Simulation summary

1. YCeAsO2 in I4mm, No. 107, As 3d level, reference: arsenic, in space group 166: DFT (r2SCAN) BE relative to the VBM 39.13 eV, core-level shift (CLS) -2.57 eV, initial-state CLS -2.34 eV, screening contribution to the core-level shift -0.23 eV